tetragonal LaPtCuGa2 [P4/nmm, tetragonal] / r2SCAN / reflectance at a wavelength of 450 nm 49 % / reflectance at a wavelength of 550 nm 57 % / reflectance at a wavelength of 633 nm 64 % / reflectance at a wavelength of 650 nm 64 %
orthorhombic ZrGa2 [Cmmm, orthorhombic] / r2SCAN / reflectance at a wavelength of 450 nm 54 % / reflectance at a wavelength of 550 nm 53 % / reflectance at a wavelength of 633 nm 55 % / reflectance at a wavelength of 650 nm 55 %
orthorhombic Pd8AgBi2 [Immm, orthorhombic] / r2SCAN / reflectance at a wavelength of 450 nm 58 % / reflectance at a wavelength of 550 nm 62 % / reflectance at a wavelength of 633 nm 66 % / reflectance at a wavelength of 650 nm 66 %
monoclinic Pd2Pt2Sn [C2/m, monoclinic] / r2SCAN / reflectance at a wavelength of 450 nm 53 % / reflectance at a wavelength of 550 nm 61 % / reflectance at a wavelength of 633 nm 63 % / reflectance at a wavelength of 650 nm 63 %
hexagonal TiCoSi [P-62m, hexagonal] / r2SCAN / reflectance at a wavelength of 450 nm 54 % / reflectance at a wavelength of 550 nm 56 % / reflectance at a wavelength of 633 nm 56 % / reflectance at a wavelength of 650 nm 56 %
orthorhombic YCu2Sb2 [Cmcm, orthorhombic] / r2SCAN / reflectance at a wavelength of 450 nm 47 % / reflectance at a wavelength of 550 nm 52 % / reflectance at a wavelength of 633 nm 49 % / reflectance at a wavelength of 650 nm 48 %
YMg3Cu2 [P63/mmc] / r2SCAN / reflectance at a wavelength of 450 nm 66 % / reflectance at a wavelength of 550 nm 54 % / reflectance at a wavelength of 633 nm 67 % / reflectance at a wavelength of 650 nm 69 %
full-Heusler Co2HfGa / r2SCAN / reflectance at a wavelength of 450 nm 48 % / reflectance at a wavelength of 550 nm 44 % / reflectance at a wavelength of 633 nm 46 % / reflectance at a wavelength of 650 nm 47 %
La2RuB10 [Pbam] / r2SCAN / reflectance at a wavelength of 450 nm 38 % / reflectance at a wavelength of 550 nm 38 % / reflectance at a wavelength of 633 nm 39 % / reflectance at a wavelength of 650 nm 39 %
Sr2CaYTe4 [P2/m] / r2SCAN+rVV10 / reflectance at a wavelength of 450 nm 21 % / reflectance at a wavelength of 550 nm 16 % / reflectance at a wavelength of 633 nm 13 % / reflectance at a wavelength of 650 nm 12 %
tetragonal LaY2Sn [P4/mmm, tetragonal] / r2SCAN / reflectance at a wavelength of 450 nm 44 % / reflectance at a wavelength of 550 nm 53 % / reflectance at a wavelength of 633 nm 55 % / reflectance at a wavelength of 650 nm 56 %
hexagonal Yb3AuIn3Ge2 [P-62m, hexagonal] / r2SCAN / reflectance at a wavelength of 450 nm 56 % / reflectance at a wavelength of 550 nm 58 % / reflectance at a wavelength of 633 nm 57 % / reflectance at a wavelength of 650 nm 57 %
C15 GdFe2 [Fd-3m] / r2SCAN / reflectance at a wavelength of 450 nm 50 % / reflectance at a wavelength of 550 nm 58 % / reflectance at a wavelength of 633 nm 57 % / reflectance at a wavelength of 650 nm 56 %
rhombohedral La8AsP3S4 [R-3m, rhombohedral] / r2SCAN+rVV10 / reflectance at a wavelength of 450 nm 28 % / reflectance at a wavelength of 550 nm 23 % / reflectance at a wavelength of 633 nm 13 % / reflectance at a wavelength of 650 nm 11 %
Sc2HfTaC4 [P2/m] / r2SCAN / reflectance at a wavelength of 450 nm 40 % / reflectance at a wavelength of 550 nm 42 % / reflectance at a wavelength of 633 nm 46 % / reflectance at a wavelength of 650 nm 47 %
tetragonal LaY2Ni [P4/mmm, tetragonal] / r2SCAN / reflectance at a wavelength of 450 nm 54 % / reflectance at a wavelength of 550 nm 60 % / reflectance at a wavelength of 633 nm 61 % / reflectance at a wavelength of 650 nm 62 %